DFT results

Crystal & Symmetry & Case & Method & Remark & Result \\
\hline
vacancy-compensated Gd-doped HfO$_{2}$ (monoclinic, P21/c) with 6.25% Gd on cation sites and 1.56% vacancies on O sites & - & clamped to the polar phase's (001) plane at -3% biaxial strain, in its own lowest orientation, one quasi-random Hf30Gd2O63 cell & r2SCAN+rVV10 & - & effective coordination number of gadolinium 6.7; average bond length l$_{av}$ of Gd 2.258 Å; effective coordination number of hafnium 6.5; average bond length l$_{av}$ of Hf 2.095 Å; effective coordination number of oxygen 3.3; average bond length l$_{av}$ of O 2.102 Å \\
S adsorbed on clean RuAl(110), coverage 4.0 nm⁻² & - & 1.00 nm² cell & r2SCAN+rVV10 & r2SCAN+rVV10's magnetism here may be an artefact; this method missed its lab check on level shifts & Φ 5.22 eV; work-function difference, modified minus unmodified surface 0.39 eV \\
tetragonal (P42/nmc) HfO$_{2}$ doped with 6.25 at.% Ce (cation basis) & - & clamped to the polar phase's (111) plane at 0% biaxial strain, in its own lowest orientation, one quasi-random Hf30Ce2O64 cell & r2SCAN & not checked against measurements & shortest lattice parameter of the pseudocubic cell 5.080 Å; middle pseudocubic lattice parameter 5.085 Å; length of the longest pseudocubic cell edge 5.226 Å \\
the gas-phase dissociative ionization e⁻ + InCl2(NH2) → InCl2⁺ + NH2 + 2 e⁻ & - & - & B2GP-PLYP-D3(BJ)//ωB97X-D3(BJ) & not checked against measurements & thermochemical onset at 0 K 11.01 eV \\
amorphous InGaZnO$_{4}$ & - & O atom (bonded to 2 In and 1 Ga; 2.33 Å from the defect) at an O vacancy holding two H (charge +2; as one H on metal and a hydroxyl; the missing O was bonded to 3 In and 1 Zn; nearest metals In at 1.8 Å, Zn at 2.0 Å, In at 2.4 Å, In at 2.6 Å and Ga at 3.5 Å) & HSE06 on r2SCAN geometries & such values missed their lab check; a learned potential made the glass; includes a lasting rearrangement of the glass & ¹⁷O C_Q 6.75 MHz \\
reaction Mo(N(CH3)2)(NH3)* → Mo(HN(CH3)2)(NH2)* on Mo/N-terminated β-Mo2N(001) & - & - & RPBE//rev-vdW-DF2 & this method puts whole depositions too far uphill & reaction energy with each species adsorbed separately -0.32 eV \\
reaction RhCp(CO)2(g) + 15/2 H2(g) → Rh(s) + 2 CO(g) + 5 CH4(g) & - & - & RPBE//rev-vdW-DF2 & this method missed its lab check, putting depositions too far uphill & ZPE-uncorrected reaction energy (electronic energies only) -5.15 eV; Gibbs free energy of reaction at 200 °C and 1 bar partial pressure of each gas -3.60 eV; Gibbs free energy of reaction at 300 °C and 1 bar partial pressure of each gas -3.49 eV; Gibbs free energy of reaction at 400 °C and 1 bar partial pressure of each gas -3.36 eV \\
the asymmetric 40.5° grain boundary (5 -14 3)/(-5 -13 6) (Σ23) in fcc Cu & - & - & r2SCAN + Landauer transport & this method missed its lab check & RA product 0.197 fΩ m²; mean reflection coefficient for electrons 18.2 %; area-normalized Landauer conductance 0.9270 ×10¹⁵ S/m² \\
a-InGaZnO (In:Ga:Zn = 3:1:1) & - & Zn atom (neighbours O at 1.96, 2.01 and 2.04 Å; H at 1.69 Å; nearest metal In at 3.10 Å; 1.69 Å from the defect) at an O vacancy holding two H (charge 0; as two H on metals; the missing O was bonded to 2 In and 2 Zn; nearest metals Zn at 1.9 Å, In at 2.2 Å, Zn at 2.5 Å, In at 2.5 Å and Zn at 3.0 Å) & LAK on r2SCAN geometries & such values missed their lab check; a learned potential made the glass & ⁶⁷Zn quadrupolar coupling constant C_Q 19.3 MHz; electric field gradient asymmetry parameter 0.81 \\
hafnon (hafnium(IV) silicate) & - & migration of the B interstitial, path: the lowest for long-range travel along one line, charge +3 & r2SCAN & not checked against measurements & E$_{mig}$ 0.54 eV; activation volume for migration (positive when the barrier increases with pressure) 1.7 Å3; biaxial strain sensitivity of the activation energy for migration, (001) plane, tension positive -58 meV/%; lowest (signed) strain coefficient of the migration energy among orientations, under uniaxial tension along [100] -37 meV/%; largest (most positive) strain coefficient of the migration energy among orientations, under uniaxial tension along [100] -17 meV/% \\
reaction Ti(N(CH3)2)3(Cp)* → Ti(N(CH3)2)2(Cp)* + N(CH3)2* on Al-terminated Al3Ti(110) & - & - & rev-vdW-DF2 & this method puts whole depositions too far uphill & reaction energy with each species adsorbed separately -1.54 eV \\
bare AlN(10-10) & - & surface Al atom (bonded to 3 N, and to O of the adsorbate; 0.1 Å above the adsorbate-free surface's top heavy atom) beside the adsorbed product of the step MoO2Cl2 → MoO2Cl* + Cl*, coverage 1.08 per nm² & r2SCAN ΔSCF on r2SCAN+rVV10 geometries & its lab check passed, but had no case like this; its calibration, in a metal, may not carry over; the product may have lower forms & Al 2p3/2 binding energy (referenced to the vacuum level of the adsorbate-free surface, calibrated to one measured line) 78.36 eV \\
gas-phase dissociative electron attachment e⁻ + SeCl(NHMe) → Se(NHMe)⁻ + Cl & - & - & r2SCAN-D4//ωB97X-D3(BJ) & not checked against measurements & thermochemical onset at 0 K 1.32 eV \\
GaZnY & P6$_{3}$/mmc, #194 & r2SCAN structure & r2SCAN with spin–orbit coupling & - & areal ballistic conductance for transport normal to the (0001) plane 0.253 ×10¹⁵ S/m²; areal ballistic conductance for transport normal to the (10$\bar{1}$0) plane 0.382 ×10¹⁵ S/m²; areal ballistic conductance for transport normal to the (11$\bar{2}$0) plane 0.393 ×10¹⁵ S/m²; areal ballistic conductance for transport normal to the (10$\bar{1}$1) plane 0.387 ×10¹⁵ S/m² \\
SiOCH(CH$_{3}$)$_{2}$ surface species on C54-TiSi$_{2}$(131) with Si and Ti in the outermost layer (axis lengths a < b < c) & - & - & optB88-vdW//rev-vdW-DF2 & the same calculation in rev-vdW-DF2 missed its lab check & energy of formation from CH$_{4}$(g), H$_{2}$O(g), SiH$_{4}$(g) and H$_{2}$(g) -0.24 eV \\
Ni$_{2}$SrSb$_{2}$ & I4/mmm, #139 & r2SCAN structure & r2SCAN & - & v$_{F}$ (Fermi-surface average) 6.37 ×10⁵ m/s \\